Computed values

crystal & space group & case & method & result \\
\hline
scandium phosphide (ScP) & No. 225 & lattice parameters set to GaP values & GAM & mean density of states in a window of roughly ±0.2 eV centred on E_F 0.129 states/eV per atom; polycrystalline shear modulus in the Voigt-Reuss-Hill approximation 70.61 GPa; Hill-averaged Young's modulus 177.7 GPa; C11 279.7 GPa; C12 43.71 GPa; C44 49.41 GPa \\
Zn6STe5 & No. 156 & (10-10)-plane biaxial strain: +3%, cell clamped out of plane & hybrid DFT (HSE06) & average nearest-neighbor distance ⟨d_NN⟩ 2.611 Å; shortest Zn–X distance (X in the first shell) 2.397 Å; d_max from Zn to its first coordination shell 2.730 Å \\
C14H4Se12 & P21 & - & r2SCAN+D4 & directional harmonic mean hole mass ⟨1/m_h*⟩⁻¹ 1.048 m₀ \\
Al3GaBP5 & No. 160 & -1% biaxial strain parallel to (10-10) & DFT (r2SCAN) & calculated minimum direct band gap 1.233 eV \\
PtPd7Mo & No. 44 & - & EAM (force field) & average volume per atom 15.0 A^3/atom \\
CdPd2 & No. 12 & - & DFT (r2SCAN) & calculated band gap 0.00 eV \\
AlGa2In3P6 & No. 6 & under an applied pressure of 3 GPa & DFT (r2SCAN) & d_max from In to its first coordination shell 2.539 Å; relative volume change -3.576 % \\
NbTiO4 & No. 119 & [100]–[001] shear strain: +6.75% & DFT (r2SCAN) & average nearest-neighbor distance ⟨d_NN⟩ 1.970 Å; shortest O–X distance (X in the first shell) 1.949 Å; d_max from O to its first coordination shell 2.061 Å \\